r2SCAN+rVV10 run on orthorhombic Cu3Al(100) with a hexagonal Ti5Si3(10-10) overlayer finished: work of separation = 3.48 J/m², shortest distance across = 2.37 Å, contact potential = -1.29 eV
r2SCAN+rVV10 run on Pnma Ca2GeO4(100) on P-3m1 SrMg2As2(10-11) finished: work of separation = 0.84 J/m², shortest distance across = 2.04 Å, interface dipole = -1.75 eV
r2SCAN+rVV10 run on 2L-Na2Pt(OH)6 finished: work of separation = 0.56 J/m², shear stiffness = 163.0 GPa/nm, gap between the layers' outermost nuclei = 0.874 Å
r2SCAN+rVV10 run on P42/mnm MoO2(001) on Fm-3m KI(100) (remark: this method failed a lab check: work of separation) finished: work of separation = 0.71 J/m²
r2SCAN+rVV10 run on tetragonal BiOBr(001) with a hexagonal MnSb(10-10) overlayer (remark: this method failed a lab check: work of separation) finished: work of separation = 0.25 J/m²
r2SCAN+rVV10 run on cubic CdTe(110) with a cubic Ta(110) overlayer (remark: this method failed a lab check: work of separation) finished: work of separation = 1.97 J/m²
r2SCAN+rVV10 run on P63/mmc CuAlO2(10-10) on P-4m2 AlInAs2(001) [zincblende (100)] finished: work of separation = 0.51 J/m², shortest distance across = 2.34 Å, interface dipole = -0.56 eV
r2SCAN+rVV10 run on P4/nmm HfSiS(001) on P63/mmc V2AlC(0001) finished: work of separation = 2.95 J/m², shortest distance across = 2.35 Å, contact potential = -0.15 eV